Simulation summary

Q: What does r2SCAN give for In₃AlP₄ (space group P-43m, cubic)?
A: The shear modulus is 37.7 GPa, the Young's modulus E is 96.7 GPa, the negative ratio of transverse to axial strain is 0.28, the volumetric mass density is 4.23 g/cc, the incompressibility K is 73.6 GPa and the universal anisotropic index is 0.61.

Q: What does r2SCAN give for LaCoN₃ (space group C2/m, monoclinic)?
A: The shear modulus is 22.3 GPa, the Young's modulus E is 61.4 GPa, the negative ratio of transverse to axial strain is 0.37, the volumetric mass density is 5.07 g/cc, the incompressibility K is 79.9 GPa and the universal anisotropic index is 3.2.

Q: What does r2SCAN give for Zr₃Pd₂PtZn₃ (space group P-62m, hexagonal)?
A: The shear modulus is 41.9 GPa, the Young's modulus E is 115 GPa, the negative ratio of transverse to axial strain is 0.37, the volumetric mass density is 9.35 g/cc, the incompressibility K is 143 GPa and the universal anisotropic index is 0.76.

Task: estimate the r2SCAN result for Y2PdAl8 (space group P4/mmm).
Answer: shear modulus 68.3 GPa, Young's modulus E 164 GPa, negative ratio of transverse to axial strain 0.20, volumetric mass density 4.07 g/cc, incompressibility K 89.9 GPa and universal anisotropic index 0.07

Task: estimate the r2SCAN result for TiP-type HfAs (space group P63/mmc).
Answer: shear modulus 72.4 GPa, Young's modulus E 184 GPa, negative ratio of transverse to axial strain 0.27, volumetric mass density 10.6 g/cc, incompressibility K 135 GPa and universal anisotropic index 1.1

Task: estimate the r2SCAN result for YSc4S4 (space group C2/m).
Answer: shear modulus 45.7 GPa, Young's modulus E 117 GPa, negative ratio of transverse to axial strain 0.28, volumetric mass density 3.71 g/cc, incompressibility K 87.8 GPa and universal anisotropic index 0.76

Task: estimate the r2SCAN result for V₅W₂Mo (space group I4/mmm, tetragonal).
Answer: shear modulus 47.6 GPa, Young's modulus E 133 GPa, negative ratio of transverse to axial strain 0.40, volumetric mass density 10.6 g/cc, incompressibility K 216 GPa and universal anisotropic index 1.3

Task: estimate the r2SCAN result for ScNi5Al7 (space group Imm2).
Answer: shear modulus 92.4 GPa, Young's modulus E 229 GPa, negative ratio of transverse to axial strain 0.24, volumetric mass density 5.04 g/cc, incompressibility K 146 GPa and universal anisotropic index 0.19